Ga:MgZnO<sub>2</sub> (Pmc2₁) at [Ga] = 6.6×10²⁰ cm⁻³, i.e. 3.12% of the Mg sites, non-SOC calculation, ordered alloy host at its undoped r2SCAN lattice constants, periodic neutral impurity array by TASK on r²SCAN geometries (remark: not checked against measurements) → calculated energy gap of the pure host crystal 3.782 eV
cubic BN (F-43m) containing 5.3×10²¹ cm⁻³ substitutional Zn on B sites (6.25% site fraction), neutral dopants arranged periodically, fixed undoped r2SCAN cell, without spin-orbit interaction by HSE06 on r²SCAN geometries (remark: not checked against measurements) → calculated energy gap of the pure host crystal 5.787 eV
2H-phase WS<sub>2</sub> (P63/mmc) with 4.17% Sn-for-W substitution (dopant concentration 7.7×10²⁰ cm⁻³), bulk layered material, ordered neutral dopants, lattice constants fixed at pristine r2SCAN+rVV10 values, SOC neglected by r²SCAN on r²SCAN+rVV10 geometries (remark: not checked against measurements) → calculated energy gap of the pure host crystal 1.149 eV
cubic SrTiO<sub>3</sub> (Pm-3m) containing 2.1×10²¹ cm⁻³ substitutional Sb on Ti sites (12.5% site fraction), neutral dopants arranged periodically, fixed undoped r2SCAN cell, without spin-orbit interaction by TASK on r²SCAN geometries (remark: not checked against measurements) → calculated energy gap of the pure host crystal 2.708 eV
MgZnO<sub>2</sub> (Pmc2₁) with 12.5% Ce substitution for Mg (2.6×10²¹ cm⁻³), non-SOC calculation, ordered alloy host at its undoped r2SCAN lattice constants, periodic neutral impurity array by LAK on r²SCAN geometries (remark: not checked against measurements) → calculated energy gap of the pure host crystal 2.852 eV
Ce:MgZnO<sub>2</sub> (Pmc2₁) at [Ce] = 6.6×10²⁰ cm⁻³, i.e. 3.12% of the Mg sites, non-SOC calculation, ordered alloy host at its undoped r2SCAN lattice constants, periodic neutral impurity array by LAK on r²SCAN geometries (remark: not checked against measurements) → calculated energy gap of the pure host crystal 2.854 eV
heavily Mn-doped Si<sub>3</sub>Ge (P-4m2) with 2.08% substitution on the Si sublattice (7.5×10²⁰ cm⁻³), ordered alloy, periodic neutral dopants, site beside 2 Si and 2 Ge, undoped r2SCAN lattice, site symmetry mm2, no SOC by HSE06 on r²SCAN geometries (remark: not checked against measurements) → calculated energy gap of the pure host crystal 0.907 eV
MgZnO2 (Pmc21) with Sn on 6.25% of the Zn sites (1.3×10²¹ cm⁻³), ordered alloy, periodic array of neutral dopants, at the undoped r2SCAN lattice, no spin-orbit coupling by HSE06 on r²SCAN geometries (remark: not checked against measurements) → calculated energy gap of the pure host crystal 3.844 eV, calculated lowest unoccupied minus highest occupied band energy in the doped supercell over the k-point set 2.260 eV
α-Ga2O3 (R-3c) with F on 2.08% of the O sites (1.3×10²¹ cm⁻³), periodic array of neutral dopants, at the undoped r2SCAN lattice, no spin-orbit coupling by DFT (r2SCAN) (remark: not checked against measurements) → calculated energy gap of the pure host crystal 3.513 eV
GaAs (F-43m) with F on 3.12% of the As sites (6.9×10²⁰ cm⁻³), non-SOC calculation, ordered array of charge-neutral dopants, local symmetry C<sub>2v</sub>, undoped lattice constants from r2SCAN by HSE06 on r²SCAN geometries (remark: not checked against measurements) → calculated energy gap of the pure host crystal 1.304 eV
cubic BN (F-43m) containing 1.3×10²¹ cm⁻³ substitutional Sn on B sites (1.56% site fraction), neutral dopants arranged periodically, fixed undoped r2SCAN cell, without spin-orbit interaction by TASK on r²SCAN geometries (remark: not checked against measurements) → calculated energy gap of the pure host crystal 5.445 eV
AlP (space group F-43m) doped with Ge to 1.5×10²¹ cm⁻³ (6.25% substitution of P), neutral dopants arranged periodically, fixed undoped r2SCAN cell, without spin-orbit interaction by DFT (r2SCAN) (remark: not checked against measurements) → calculated energy gap of the pure host crystal 1.933 eV